HSE gives BaSb2 (space group P2_1/m) (remark: doubtful: it includes the strain energy of another functional's geometry) an energy of formation of -0.84 eV per atom. GGA-PBEsol predicts that AuCuGa4In2La2 (space group Pmm2) (2 + 2 superlattice) has an energy of formation of -0.57 eV per atom. GGA-PBEsol predicts that AlGaIn2Zr4 (space group Cmmm) (1 + 1 superlattice) has an energy of formation of -0.42 eV per atom. PET-OMat-S (machine-learned potential) gives PdAuIn3 (space group P2/m) (1 + 1 superlattice) an energy of formation of -0.31 eV per atom. rev-vdW-DF2 predicts that Zr2WAu (space group P4/mmm) has an energy of formation of -0.28 eV per atom. rev-vdW-DF2 gives Al2B2N3Sb (space group R3m) an energy of formation of -0.59 eV per atom. optPBE-vdW gives ScInTe2 (space group P-3m1) (3 + 3 superlattice) an energy of formation of -0.80 eV per atom. GGA-PBEsol predicts that Rb2Cd2SbBi (space group P4mm) has an energy of formation of -0.35 eV per atom.